Simulation summary

Task: estimate the DFT (r2SCAN) result for tetragonal CaLa2Pd9 in P4/mmm.
Answer: real permittivity ε′ at 633 nm 14 and imaginary permittivity ε″ at 633 nm 19

Q: What does DFT (r2SCAN) give for tetragonal La2Au3InGe4 in P-4m2?
A: The theoretical density is 9.70 g/cm³.

Task: estimate the DFT (r2SCAN) result for cubic MgRhIrGa in F-43m.
Answer: E_f -0.62 eV atom⁻¹

Q: What does DFT (r2SCAN) give for triclinic La2RhRuO8 in P-1?
A: The ruthenium 4d occupation number per atom is 5.5, the ruthenium 4d band centre (filled states only, valence band top at zero) is -4.37 eV, the oxygen 2p occupation number per atom is 4.7 and the oxygen 2p band centre (filled states only, valence band top at zero) is -3.00 eV.

Q: What does DFT (r2SCAN) give for cubic ZrCoRhAl in F-43m?
A: The intraband plasma frequency is 3.33 eV, the square root of the mean-square Fermi velocity is 4.54 ×10⁵ m/s and the ρλ is 20.6 ×10⁻¹⁶ Ω m².

Task: estimate the DFT (r2SCAN) result for monoclinic Bi4ZnO9 in P2/c.
Answer: bismuth 6s occupation number per atom 1.4, bismuth 6s band centre (filled states only, valence band top at zero) -8.55 eV, bismuth 6p occupation number per atom 1.2, bismuth 6p band centre (filled states only, valence band top at zero) -3.82 eV, zinc 3d occupation number per atom 9.9 and zinc 3d band centre (filled states only, valence band top at zero) -4.40 eV

Task: estimate the r2SCAN+rVV10 shifted to the HSE06 gap result for Cs3RbAu2P2 in Pm.
Answer: n(589 nm) at 32° from c 2.50, refractive index at 589 nm for light polarized at 51° to a 3.31 and refractive index along the b axis at 589 nm 3.74

Task: estimate the DFT (r2SCAN) result for tetragonal V2MoPd9 in P4/mmm.
Answer: average QTAIM charge of V 1.25 e, average QTAIM charge of Mo 1.02 e and average QTAIM charge of Pd -0.39 e

Q: What does r2SCAN+rVV10 shifted to the HSE06 gap give for Na3NdHo2Se6 in C2/m?
A: The long-wavelength refractive index is 2.37, the ε∞ is 5.64, the refractive index at a wavelength of 589 nm is 2.53, the Δn (long-wavelength limit) is 0.135, the birefringence (λ = 589 nm) is 0.184 and the Abbe no. is 11.

Task: estimate the DFT (r2SCAN) result for K2NaPbF6 in P21/c.
Answer: effective electron mass in the b direction 2.9 m₀, electron effective mass along the a axis 3.4 m₀ and conduction-band effective mass normal to the (001) plane 11 m₀

Q: What does DFT (r2SCAN) give for tetragonal Fe5Si3 in I4/mcm?
A: The Fe-3d N(EF) per eV per Fe atom is 0.51 and the Si-3p N(EF) per eV per Si atom is 0.078.

Q: What does DFT (r2SCAN) give for triclinic Ba2Cu(AsO4)2 in P-1?
A: The stiffness coefficient c45 is -0.9 GPa, the stiffness coefficient c46 is -1.1 GPa and the stiffness coefficient c56 is 10.4 GPa.

Task: estimate the r2SCAN+U shifted to the HSE06 gap result for monoclinic SrCaNiWO6 in Pc.
Answer: photon energy at which the direct absorption coefficient reaches 1 μm⁻¹ 4.52 eV, calculated E_onset − Eg 0.09 eV, photon energy at which the direct absorption coefficient reaches 10 μm⁻¹ 4.62 eV, linear absorption coefficient (direct transitions, 589 nm) 0.00 per μm and maximum theoretical PV efficiency for a 0.5-micrometer-thick absorber (direct absorption only) 0.0 %

Task: estimate the DFT (r2SCAN) result for orthorhombic Ag5As in Cmmm.
Answer: shortest Ag–Ag bond length 2.89 Å and NN Ag–As separation 2.89 Å

Task: estimate the DFT (r2SCAN) result for CdSO3 in R-3.
Answer: in-plane (ab) electron effective mass 0.71 m₀ and electron effective mass along the c axis 0.65 m₀

Task: estimate the r2SCAN+rVV10 result for C9H5CrFO3 in P21/c.
Answer: Vzz(Cr) 3.81 ×10²¹ V/m², Cr quadrupolar asymmetry parameter ηQ 0.18, magnitude of CQ(Cr) 13.8 MHz, frequency of the uppermost Cr NQR line 6.95 MHz, Vzz(F) 28.1 ×10²¹ V/m² and F quadrupolar asymmetry parameter ηQ 0.17